- CuAl5 in #47: HSE06 (remark: doubtful: it includes the strain energy of another functional's geometry) E_form 0.0 eV per atom
- InPd4Sb3 in Imm2: MACE-MPA-0 (machine-learned potential) E_form -0.5 eV per atom
- ScZrIrAg in #216: SG4 (remark: doubtful: it includes the strain energy of another functional's geometry) E_form -0.5 eV per atom
- ZrNbTe4 in #12, free-standing 2D crystal, 1 layer: r²SCAN (remark: doubtful: it includes the strain energy of another functional's geometry) E_form -0.7 eV per atom
- BaSn2Ge in #121: PBEsol E_form -0.5 eV per atom
- Sc4As3Se in #221: r²SCAN E_form -1.7 eV per atom
- ordered CdS0.75Te0.125Se0.125 in #6: PET-MAD-S 1.6 (machine-learned potential) E_form -0.8 eV per atom
- Pb3Sn2S2Se3 in #160: MS0 (remark: doubtful: it includes the strain energy of another functional's geometry) E_form -0.4 eV per atom
- ZrTa2NbN4 in P-6m2: r²SCAN E_form -1.4 eV per atom
- Ca4Ir in #141: vdW-DF3-opt2 (remark: doubtful: it includes the strain energy of another functional's geometry) E_form -0.3 eV per atom
- Mg2La3In in #123: r²SCAN E_form -0.3 eV per atom
- HgIn2PbICl3 in Cm: LDA (remark: doubtful: it includes the strain energy of another functional's geometry) E_form -1.0 eV per atom
- Ni3AgSn2Bi in #8: PET-OMat-S (machine-learned potential) E_form 0.0 eV per atom
- MgPb2Sn2Se5 in #44: PBEsol E_form -0.6 eV per atom
- Lu2VBiO8 in #82: AM05 (remark: doubtful: it includes the strain energy of another functional's geometry) E_form -2.4 eV per atom
- PtNb2S4Se2 in C2/m: r²SCAN+D3(BJ) E_form -1.0 eV per atom
- AgAu3Sn2S4Te2 in #1: r²SCAN (remark: doubtful: it includes the strain energy of another functional's geometry) E_form -0.1 eV per atom
- Ti3MoCo2Si3 in #38: SevenNet-0 (machine-learned potential) E_form -0.8 eV per atom
- Sc3TeSe in #11: r²SCAN E_form -1.2 eV per atom
- AgNb3O8 in Cm: r²SCAN+rVV10 E_form -2.5 eV per atom
- Sr3Sn2GeF18 in #71: LDA (remark: doubtful: it includes the strain energy of another functional's geometry) E_form -3.2 eV per atom
- Sc2Ir6B in #225: r²SCAN+rVV10 (remark: doubtful: it includes the strain energy of another functional's geometry) E_form -0.8 eV per atom
- BaCuO4 in P-1: GAM (remark: doubtful: it includes the strain energy of another functional's geometry) E_form -0.9 eV per atom
- Au6Ag5Sn in #12: r²SCAN+SOC (remark: doubtful: it includes the strain energy of another functional's geometry) E_form 0.0 eV per atom